Computed values

formula & symmetry & method & result \\
\hline
orthorhombic LaYSc2 & Amm2 & r2SCAN meta-GGA & Drude plasma frequency 1.83 eV; rms Fermi velocity ⟨v_F²⟩^(1/2) 1.99 ×10⁵ m/s; ρ0 × λ 32.5 ×10⁻¹⁶ Ω m²; plasma frequency along the direction where it is lowest 1.46 eV; largest principal plasma frequency 2.21 eV; resistivity scaling figure of merit ρλ for the best axis 23.2 ×10⁻¹⁶ Ω m² \\
tetragonal ZrMnGe2 & P4/nmm & r2SCAN meta-GGA & Drude plasma frequency 2.28 eV; rms Fermi velocity ⟨v_F²⟩^(1/2) 3.21 ×10⁵ m/s; ρ0 × λ 33.3 ×10⁻¹⁶ Ω m²; plasma frequency along the direction where it is lowest 2.16 eV; largest principal plasma frequency 2.34 eV; resistivity scaling figure of merit ρλ for the best axis 32.0 ×10⁻¹⁶ Ω m² \\
orthorhombic Pd2ZrTe4 & Cmcm & r2SCAN meta-GGA & Drude plasma frequency 1.85 eV; rms Fermi velocity ⟨v_F²⟩^(1/2) 3.55 ×10⁵ m/s; ρ0 × λ 54.7 ×10⁻¹⁶ Ω m²; plasma frequency along the direction where it is lowest 1.57 eV; largest principal plasma frequency 2.18 eV; resistivity scaling figure of merit ρλ for the best axis 38.4 ×10⁻¹⁶ Ω m² \\
tetragonal FeRuRh2 & P4/mmm & r2SCAN meta-GGA & Drude plasma frequency 5.02 eV; rms Fermi velocity ⟨v_F²⟩^(1/2) 4.27 ×10⁵ m/s; ρ0 × λ 9.19 ×10⁻¹⁶ Ω m²; plasma frequency along the direction where it is lowest 2.58 eV; largest principal plasma frequency 5.86 eV; resistivity scaling figure of merit ρλ for the best axis 6.99 ×10⁻¹⁶ Ω m² \\
triclinic SrLa2Co3O9 & P-1 & r2SCAN+U & Drude plasma frequency 2.78 eV; rms Fermi velocity ⟨v_F²⟩^(1/2) 6.85 ×10⁵ m/s; ρ0 × λ 47.6 ×10⁻¹⁶ Ω m²; plasma frequency along the direction where it is lowest 2.61 eV; largest principal plasma frequency 2.87 eV; resistivity scaling figure of merit ρλ for the best axis 44.5 ×10⁻¹⁶ Ω m² \\
Ca3NiSb3 & C2/m & r2SCAN+rVV10 & Drude plasma frequency 2.39 eV; rms Fermi velocity ⟨v_F²⟩^(1/2) 3.84 ×10⁵ m/s; ρ0 × λ 35.2 ×10⁻¹⁶ Ω m²; plasma frequency along the direction where it is lowest 1.82 eV; largest principal plasma frequency 2.96 eV; resistivity scaling figure of merit ρλ for the best axis 24.7 ×10⁻¹⁶ Ω m² \\
Y2Ru2In & P4/mbm & r2SCAN meta-GGA & Drude plasma frequency 2.99 eV; rms Fermi velocity ⟨v_F²⟩^(1/2) 3.65 ×10⁵ m/s; ρ0 × λ 24.1 ×10⁻¹⁶ Ω m²; plasma frequency along the direction where it is lowest 2.62 eV; largest principal plasma frequency 3.61 eV; resistivity scaling figure of merit ρλ for the best axis 18.5 ×10⁻¹⁶ Ω m² \\
cubic Rh7Zn & Fm-3m & r2SCAN meta-GGA & Drude plasma frequency 7.35 eV; rms Fermi velocity ⟨v_F²⟩^(1/2) 5.61 ×10⁵ m/s; ρ0 × λ 5.44 ×10⁻¹⁶ Ω m² \\
monoclinic RhPdGa2 & C2/m & r2SCAN meta-GGA & Drude plasma frequency 4.63 eV; rms Fermi velocity ⟨v_F²⟩^(1/2) 6.02 ×10⁵ m/s; ρ0 × λ 15.0 ×10⁻¹⁶ Ω m²; plasma frequency along the direction where it is lowest 3.80 eV; largest principal plasma frequency 5.41 eV; resistivity scaling figure of merit ρλ for the best axis 10.5 ×10⁻¹⁶ Ω m² \\
tetragonal VPd12Bi3 & P4/mmm & r2SCAN meta-GGA & Drude plasma frequency 2.69 eV; rms Fermi velocity ⟨v_F²⟩^(1/2) 2.99 ×10⁵ m/s; ρ0 × λ 23.1 ×10⁻¹⁶ Ω m²; plasma frequency along the direction where it is lowest 2.17 eV; largest principal plasma frequency 2.91 eV; resistivity scaling figure of merit ρλ for the best axis 20.3 ×10⁻¹⁶ Ω m² \\
Li3Sc3SnGe2 & P-62m & r2SCAN meta-GGA & Drude plasma frequency 1.62 eV; rms Fermi velocity ⟨v_F²⟩^(1/2) 4.02 ×10⁵ m/s; ρ0 × λ 78.3 ×10⁻¹⁶ Ω m²; plasma frequency along the direction where it is lowest 1.46 eV; largest principal plasma frequency 1.90 eV; resistivity scaling figure of merit ρλ for the best axis 57.3 ×10⁻¹⁶ Ω m² \\
tetragonal CaLaPt & P4/mmm & r2SCAN meta-GGA & Drude plasma frequency 3.66 eV; rms Fermi velocity ⟨v_F²⟩^(1/2) 4.95 ×10⁵ m/s; ρ0 × λ 20.0 ×10⁻¹⁶ Ω m²; plasma frequency along the direction where it is lowest 2.67 eV; largest principal plasma frequency 4.07 eV; resistivity scaling figure of merit ρλ for the best axis 16.5 ×10⁻¹⁶ Ω m² \\
monoclinic ZrTi5N4 & C2/m & r2SCAN meta-GGA & Drude plasma frequency 3.15 eV; rms Fermi velocity ⟨v_F²⟩^(1/2) 2.97 ×10⁵ m/s; ρ0 × λ 15.6 ×10⁻¹⁶ Ω m²; plasma frequency along the direction where it is lowest 2.58 eV; largest principal plasma frequency 3.48 eV; resistivity scaling figure of merit ρλ for the best axis 12.4 ×10⁻¹⁶ Ω m² \\
monoclinic Ni2MnGa & C2/m & r2SCAN meta-GGA & Drude plasma frequency 5.54 eV; rms Fermi velocity ⟨v_F²⟩^(1/2) 6.61 ×10⁵ m/s; ρ0 × λ 12.1 ×10⁻¹⁶ Ω m²; plasma frequency along the direction where it is lowest 5.39 eV; largest principal plasma frequency 5.68 eV; resistivity scaling figure of merit ρλ for the best axis 11.0 ×10⁻¹⁶ Ω m² \\
monoclinic Ti2RhAu6 & C2/m & r2SCAN meta-GGA & Drude plasma frequency 2.77 eV; rms Fermi velocity ⟨v_F²⟩^(1/2) 3.29 ×10⁵ m/s; ρ0 × λ 24.4 ×10⁻¹⁶ Ω m²; plasma frequency along the direction where it is lowest 1.99 eV; largest principal plasma frequency 3.48 eV; resistivity scaling figure of merit ρλ for the best axis 17.6 ×10⁻¹⁶ Ω m² \\
tetragonal Ni4Cu5 & I4/mmm & r2SCAN meta-GGA & Drude plasma frequency 5.71 eV; rms Fermi velocity ⟨v_F²⟩^(1/2) 4.05 ×10⁵ m/s; ρ0 × λ 7.97 ×10⁻¹⁶ Ω m²; plasma frequency along the direction where it is lowest 5.60 eV; largest principal plasma frequency 5.76 eV; resistivity scaling figure of merit ρλ for the best axis 7.66 ×10⁻¹⁶ Ω m² \\
tetragonal ZrPtZn5 & P4/mmm & r2SCAN meta-GGA & Drude plasma frequency 4.82 eV; rms Fermi velocity ⟨v_F²⟩^(1/2) 6.94 ×10⁵ m/s; ρ0 × λ 15.4 ×10⁻¹⁶ Ω m²; plasma frequency along the direction where it is lowest 4.66 eV; largest principal plasma frequency 5.12 eV; resistivity scaling figure of merit ρλ for the best axis 13.4 ×10⁻¹⁶ Ω m² \\
Sr6Au5As & Immm & r2SCAN meta-GGA & Drude plasma frequency 3.13 eV; rms Fermi velocity ⟨v_F²⟩^(1/2) 4.63 ×10⁵ m/s; ρ0 × λ 25.1 ×10⁻¹⁶ Ω m²; plasma frequency along the direction where it is lowest 2.48 eV; largest principal plasma frequency 3.68 eV; resistivity scaling figure of merit ρλ for the best axis 19.5 ×10⁻¹⁶ Ω m² \\
orthorhombic La5Ni6In11 & Cmmm & r2SCAN meta-GGA & Drude plasma frequency 2.02 eV; rms Fermi velocity ⟨v_F²⟩^(1/2) 3.28 ×10⁵ m/s; ρ0 × λ 43.3 ×10⁻¹⁶ Ω m²; plasma frequency along the direction where it is lowest 1.29 eV; largest principal plasma frequency 2.97 eV; resistivity scaling figure of merit ρλ for the best axis 22.5 ×10⁻¹⁶ Ω m² \\
hexagonal Sc4GaC2Bi & P-6m2 & r2SCAN meta-GGA & Drude plasma frequency 4.37 eV; rms Fermi velocity ⟨v_F²⟩^(1/2) 6.80 ×10⁵ m/s; ρ0 × λ 21.6 ×10⁻¹⁶ Ω m²; plasma frequency along the direction where it is lowest 0.51 eV; largest principal plasma frequency 5.33 eV; resistivity scaling figure of merit ρλ for the best axis 14.6 ×10⁻¹⁶ Ω m² \\
cubic Cr2MnFe & F-43m & r2SCAN meta-GGA & Drude plasma frequency 2.02 eV; rms Fermi velocity ⟨v_F²⟩^(1/2) 1.63 ×10⁵ m/s; ρ0 × λ 21.8 ×10⁻¹⁶ Ω m²; transport spin polarization 82 % \\
monoclinic CoNi2Ir3 & C2/m & r2SCAN meta-GGA & Drude plasma frequency 6.47 eV; rms Fermi velocity ⟨v_F²⟩^(1/2) 4.50 ×10⁵ m/s; ρ0 × λ 6.12 ×10⁻¹⁶ Ω m²; plasma frequency along the direction where it is lowest 5.37 eV; largest principal plasma frequency 7.29 eV; resistivity scaling figure of merit ρλ for the best axis 5.14 ×10⁻¹⁶ Ω m² \\
tetragonal ScAg2 & I4/mmm & r2SCAN meta-GGA & Drude plasma frequency 4.43 eV; rms Fermi velocity ⟨v_F²⟩^(1/2) 6.20 ×10⁵ m/s; ρ0 × λ 16.5 ×10⁻¹⁶ Ω m²; plasma frequency along the direction where it is lowest 4.17 eV; largest principal plasma frequency 4.55 eV; resistivity scaling figure of merit ρλ for the best axis 16.0 ×10⁻¹⁶ Ω m² \\
tetragonal Zr3TiCu2 & P4mm & r2SCAN meta-GGA & Drude plasma frequency 3.12 eV; rms Fermi velocity ⟨v_F²⟩^(1/2) 3.54 ×10⁵ m/s; ρ0 × λ 19.3 ×10⁻¹⁶ Ω m²; plasma frequency along the direction where it is lowest 2.51 eV; largest principal plasma frequency 3.38 eV; resistivity scaling figure of merit ρλ for the best axis 15.9 ×10⁻¹⁶ Ω m² \\
orthorhombic CrIr3 & Pmmn & r2SCAN meta-GGA & Drude plasma frequency 4.73 eV; rms Fermi velocity ⟨v_F²⟩^(1/2) 3.60 ×10⁵ m/s; ρ0 × λ 8.59 ×10⁻¹⁶ Ω m²; plasma frequency along the direction where it is lowest 3.98 eV; largest principal plasma frequency 5.58 eV; resistivity scaling figure of merit ρλ for the best axis 6.32 ×10⁻¹⁶ Ω m² \\
triclinic Co4Si & P-1 & r2SCAN meta-GGA & Drude plasma frequency 4.36 eV; rms Fermi velocity ⟨v_F²⟩^(1/2) 3.31 ×10⁵ m/s; ρ0 × λ 13.2 ×10⁻¹⁶ Ω m²; plasma frequency along the direction where it is lowest 4.23 eV; largest principal plasma frequency 4.59 eV; resistivity scaling figure of merit ρλ for the best axis 11.6 ×10⁻¹⁶ Ω m² \\
cubic Ti7WN8 & Fm-3m & r2SCAN meta-GGA & Drude plasma frequency 5.97 eV; rms Fermi velocity ⟨v_F²⟩^(1/2) 5.42 ×10⁵ m/s; ρ0 × λ 7.94 ×10⁻¹⁶ Ω m² \\
orthorhombic Hf3RhSi3 & Cmcm & r2SCAN meta-GGA & Drude plasma frequency 2.75 eV; rms Fermi velocity ⟨v_F²⟩^(1/2) 4.38 ×10⁵ m/s; ρ0 × λ 29.2 ×10⁻¹⁶ Ω m²; plasma frequency along the direction where it is lowest 2.10 eV; largest principal plasma frequency 3.59 eV; resistivity scaling figure of merit ρλ for the best axis 17.4 ×10⁻¹⁶ Ω m² \\
ScRuSi & P-62m & r2SCAN meta-GGA & Drude plasma frequency 2.45 eV; rms Fermi velocity ⟨v_F²⟩^(1/2) 4.13 ×10⁵ m/s; ρ0 × λ 36.4 ×10⁻¹⁶ Ω m²; plasma frequency along the direction where it is lowest 0.99 eV; largest principal plasma frequency 4.01 eV; resistivity scaling figure of merit ρλ for the best axis 13.9 ×10⁻¹⁶ Ω m² \\
rhombohedral Rb3CoAg2H9 & R-3m & r2SCAN meta-GGA & Drude plasma frequency 0.76 eV; rms Fermi velocity ⟨v_F²⟩^(1/2) 1.30 ×10⁵ m/s; ρ0 × λ 133 ×10⁻¹⁶ Ω m²; plasma frequency along the direction where it is lowest 0.60 eV; largest principal plasma frequency 0.83 eV; resistivity scaling figure of merit ρλ for the best axis 120 ×10⁻¹⁶ Ω m² \\
orthorhombic Y2MgRh2 & Immm & r2SCAN meta-GGA & Drude plasma frequency 4.09 eV; rms Fermi velocity ⟨v_F²⟩^(1/2) 5.08 ×10⁵ m/s; ρ0 × λ 15.6 ×10⁻¹⁶ Ω m²; plasma frequency along the direction where it is lowest 3.68 eV; largest principal plasma frequency 4.61 eV; resistivity scaling figure of merit ρλ for the best axis 12.1 ×10⁻¹⁶ Ω m² \\
rhombohedral CaAg3Te3 & R-3 & r2SCAN+rVV10 & Drude plasma frequency 2.52 eV; rms Fermi velocity ⟨v_F²⟩^(1/2) 3.76 ×10⁵ m/s; ρ0 × λ 31.8 ×10⁻¹⁶ Ω m²; plasma frequency along the direction where it is lowest 2.45 eV; largest principal plasma frequency 2.67 eV; resistivity scaling figure of merit ρλ for the best axis 28.9 ×10⁻¹⁶ Ω m² \\